LDA gives a single NbOCl₂ sheet adopting the NbOI₂ crystal structure (nonpolar phase at the polar phase's lattice constants, under -2% biaxial strain) (remark: not checked against measurements; it has no polar well) an energy relative to the polar form of 0.0 meV per 8-atom cell.